When Se on O's site in α-Al2O3 (R-3c) (net spin 0 μB at charge +4 and 1 μB at charge +3) is calculated with HISS (remark: it has rearranged away from the named sites; one charge is never the lowest (negative U); an unsure charge correction; such values missed their lab check), the E(q = +4, Req of q = +3) − E(q = +4, Req of q = +4) is 2.32 eV, the Huang–Rhys factor in charge state +4, starting from the geometry of charge state +3 is 46, the effective vibrational energy ħΩ of the charge +4 state along the +4/+3 configuration coordinate is 45 meV, the E(q = +3, Req of q = +4) − E(q = +3, Req of q = +3) is 2.15 eV, the Huang–Rhys factor in charge state +3, starting from the geometry of charge state +4 is 50 and the effective vibrational energy ħΩ of the charge +3 state along the +4/+3 configuration coordinate is 38 meV.
When the Liᵢ–Oᵢ pair in diamond cubic Si (No. 227) (charge +1, atom: Li with 1 O at 1.87 Å and 7 Si at 2.49 to 2.84 Å, part of the defect) is calculated with r2SCAN ΔSCF (remark: such values missed their lab check, which had only other elements; one k-point can split like atoms by about 0.3 eV), the Li 1s BE shift referenced to the Li_i defect with charge +1 is 0.05 eV, the initial-state Li 1s binding-energy shift with respect to the Li interstitial with charge +1 is -0.24 eV and the final-state contribution to the Li 1s core-level shift relative to interstitial Li in charge state +1 is 0.29 eV.
When the etch step *Al + *OH + HF(g) + NH3(g) → *Al-F + H2O(g) + NH3(g) (HF turning OH into H2O, with NH3 as the proton's relay) on AlN(0001) with OH and H₂O coadsorbed on first-layer Al at fractional coverages of 0.75 and 0.25, respectively (A_cell = 1.00 nm²) is calculated with HSE06-D3(BJ)//r2SCAN+rVV10 (remark: not checked against measurements; a barrierless path may exist; a better way to the gas may need less; a higher saddle may lie on the way; other bonds change too; the polar slab has an unscreened field; the saddle covers only a later part of the step; the surface is metastable, as it has a lower form), the effective activation energy Ea,eff (largest rise from any state to any subsequent state, desorption included) is 1.40 eV.
When Ti at the Cu(111)/3C-SiC(111) coincidence interface with Si-terminated SiC (1 solute per 0.72 nm², 13:9 surface unit cell match, twist angle 13.9°, SiC strain -1.4% and -1.4%) is calculated with r2SCAN meta-GGA (remark: this method missed its lab check; an idealized interface, with no sites tried inside the SiC; the conductor would break within itself first), the change in ideal work of separation per segregant atom, Rice-Wang thermodynamic model, segregant on the Cu fracture surface (negative if embrittling) is 0.75 eV and the Δ(2γ_int), solute on the Cu fracture surface is 0.17 J m⁻².